DFT results

Calculations on a neutral N interstitial ($\mathrm{N_{i}}$) in ordered Zr$_{0.5}$Ti$_{0.5}$Te$_2$ [No. 10] (vs. pure elements, 48 atoms/cell) with PET-OMAD-S (machine-learned potential) (remark: doubtful: it includes the strain energy of another functional's geometry) yield a defect formation energy of -0.20 eV.

Calculations on a (100)-oriented Ag$_2$KSbSe$_4$ surface [No. 121] (thickness t = 17.5 Å) with HSE06 yield an electron affinity (EA) of 4.10 eV.

Calculations on the (11-20) surface of BaSrNCl [R3m] (15.7 Å film) with HSE06 yield an E$_{vac}$ − E$_{VBM}$ of 2.88 eV.

With optB88-vdW, we obtain for a 2D sheet of ordered Hf$_{0.5}$Zr$_{0.5}$SSe [No. 12] (3-layer-thick film) an average electron effective mass of 0.43 mₑ.

With OFR2, we obtain for a neutral Ni vacancy ($\mathrm{V_{Ni}}$) (next to 8 Ni and 4 Sb) in InNi$_6$Sb [No. 123] (vs. pure elements, 32 atoms/cell) (remark: doubtful: it includes the strain energy of another functional's geometry) a defect formation energy of 0.79 eV.

With HSE06, we obtain for a film, in (110) orientation, of Cr$_3$V$_5$ (around 8 angstroms thick, outermost chromium swapped out for molybdenum) (remark: doubtful) a DOS within ~0.2 eV of E$_F$ of 0.510 states/eV per atom.

With HSE06, we obtain for the (10-11) surface of Pd2CuIn4 [R-3m] (10.9 Å film) a calculated bandgap energy of 0.00 eV.

Calculations on WTa [No. 129] with r²SCAN yield a unit cell dimension a of 3.212 Å, a c-axis length of 6.552 Å, a crystal density of 17.93 g/cm3, a mean nearest-neighbor separation of 2.774 Å and an avg. distance from Ta to its 14 NNs of 3.001 Å.

Calculations on a substitutional Zn impurity at the Al site ($\mathrm{Zn_{Al}}$) in Al$_2$Mg$_2$Se$_5$ [No. 164] (1 of 8 replaced) with rev-vdW-DF2 (remark: doubtful: the moment doesn't fit the electron count, so bands are partly filled on this k-mesh) yield a total spin moment per cell of 0.554 Bohr magnetons and a largest on-site spin moment of 0.085 Bohr magnetons.

With r²SCAN, we obtain for SnBeSb$_2$ [No. 122] a unit cell dimension a of 6.084 Å, a c-axis length of 12.22 Å, a crystal density of 5.453 g/cm3, a mean nearest-neighbor separation of 2.561 Å and an avg. distance from Sn to its 4 NNs of 2.830 Å.

With r²SCAN+rVV10, we obtain for a (001)-oriented OsSrO$_3$ surface [No. 12] (thickness t = 12.3 Å) an electron affinity (EA) of 4.15 eV.

Calculations on a (100)-oriented SnPd$_3$ surface [No. 139] (thickness t = 8.1 Å) with HSEsol yield a workfunction of 4.66 eV.

Calculations on the (100) surface of CrMnAl [I4mm] (4.2 Å film) with PBEsol+DMFT (remark: doubtful: the cell's symmetry or starting geometry may have kept it from a lower structure) yield a largest screened d-shell local moment in the paramagnetic phase of 2.827 Bohr magnetons and a largest instantaneous d-electron local moment of 3.188 Bohr magnetons.

Calculations on a substitutional W impurity at the Nb site ($\mathrm{W_{Nb}}$) in NbNiP$_2$ [No. 194] (1 of 8 replaced) with r²SCAN yield a unit cell dimension a of 3.369 Å, a c-axis length of 11.35 Å, an average of the 8 shortest interatomic distances from the doping site of 2.582 Å and a relative change in volume per atom of -0.624 %.

Calculations on a substitutional Zr impurity at the Ca site ($\mathrm{Zr_{Ca}}$) (next to 6 Au and 2 Pd) in Au$_5$PdCa$_6$ [No. 12] (1 of 18 replaced) with PBEsol yield a substitution energy of 0.24 eV.

Calculations on the (11-20) surface of ZrInSeS [R3m] (7.2 Å film) with PBEsol yield a DOS within ~0.2 eV of E$_F$ of 0.435 states/eV per atom.